DFT results

## Hf₆GeAs₂ (P6̄2m, #189)
r²SCAN results
lattice constant a: 7.225 Å
lattice constant c: 3.815 Å
density: 12.46 g/cm³
mean distance to the nearest neighbour: 2.753 Å
shortest distance between two atoms: 2.645 Å

## In₂Ga₄P₅As (P3m1, #156), Ga-site Pb (site 2 of 4), 1 in 16
PET-OMat-S (machine-learned potential) results
substitution energy: 1.5 eV

## SrZrPd2 (P4/mmm), (110) surface, 4.8 Å film
r2SCAN+SOC results
remark: doubtful
density of states within about 0.2 eV of the Fermi level: 0.674 states/eV per atom

## PtPd₃(112̄0) (P6̄m2, #187), 6.8 Å film
SevenNet-0 (machine-learned potential) results
surface energy: 1.6 J/m²

## W₂B (I4/mcm, #140), W-site Bi, 1 in 16
HSE06 results
density of states within about 0.4 eV of the Fermi level: 0.396 states/eV per atom

## VRh (P4/mmm)
SG4 results
density of states within about 0.4 eV of the Fermi level: 1.088 states/eV per atom

## Al₂InGa₃As₂Sb₄ (C2, #5)
HSE12s results
remark: doubtful: the cell and its end members may not have kept one structure
energy of mixing from In3Ga3As2Sb4 and Al3Ga3As2Sb4 in the C222 structure: 7.270 meV/atom

## Ti₃Nb₃GeSi₂ (P6̄2m, #189)
MACE-MPA-0 (machine-learned potential) results
volume: 16 Å³ per atom

## Ga₃Al₂N₃P₂ (R3m, #160)
PET-MAD-S 1.6 (machine-learned potential) results
volume: 14 Å³ per atom

## Mg₂Pt₉Ga (P4/mmm, #123), neutral Pt vacancy (site 4 of 4), 24-atom cell, from the pure elements
MACE-MPA-0 (machine-learned potential) results
formation energy: 1.2 eV

## SrNi₂P₂(100) (I4/mmm, #139), 3.9 Å film
HSE06 results
ionization energy: 5.0 eV

## Y₆Au₄AlGa (I4/mmm, #139)
r²SCAN results
transverse speed of sound in a polycrystal: 2.052 km/s
elastic Debye temperature: 239.8 K

## LaAlSi₂(112̄0) (P3̄m1, #164), 4.2 Å film
PBEsol results
density of states within about 0.2 eV of the Fermi level: 0.648 states/eV per atom

## In4PSb3 (R3m), (11-20) surface, 9.0 Å film
r2SCAN+D3(BJ) results
remark: doubtful: it includes the strain energy of another functional's geometry
surface energy: 0.5 J/m²

## LuVO₄(001) (P2/c, #13), 5.1 Å film
r²SCAN results
calculated band gap: 3.3 eV
measured: bulk LuVO4 (I41/amd): band gap = 3.8 eV (single crystal)

## CsAgTeS3 (P21/c), (001) surface, 12.2 Å film
HISS+SOC results
ionization energy: 5.0 eV

## In₄Al₄As₅PSb₂ (P1, #1)
r²SCAN results
electron effective mass: 0.09 electron masses

## Sr₂AlO₄(001) (I4/mmm, #139), 12.4 Å film
SG4 results
density of states within about 0.2 eV of the Fermi level: 1.087 states/eV per atom

## β-Ga2Se3 (Cc), Rh substituting for Ga (site 1 of 2), 8.33% Rh
HLE16 results
calculated widest gap near the Fermi level: 0.864 eV
calculated gap between filled and empty levels: 0.331 eV
measured: undoped Ga2Se3 (β, Cc): band gap = 1.98 eV (300 K, electrical)

## Sr₃IrN₃ (P6₃/m, #176)
SG4 results
remark: doubtful: it includes the strain energy of another functional's geometry
formation energy: -0.5 eV per atom

## Ta₂NbVO₁₀ (P4̄m2, #115)
PBEsol+U results
remark: doubtful: it includes the strain energy of another functional's geometry
energy of mixing from TaVO5 and TaNbO5 in the P4/n structure: 10.21 meV/atom

## CdSnGePAs (P1, #1), As-site S, 1 in 7
r²SCAN results
lattice constant a: 3.855 Å
lattice constant b: 5.138 Å
lattice constant c: 6.612 Å
mean distance from the doped site to its 4 nearest neighbours: 2.638 Å
change in volume per atom: -0.152 %

## PbHfO₃(010) (P2₁/m, #11), 5.1 Å film
PBEsol results
ionization energy: 5.5 eV

## dittmarite-type KH₂MnPO₅(100), 8.5 Å film
HSE06 results
remark: not the ground state
largest spin moment on one atom: 4.605 μB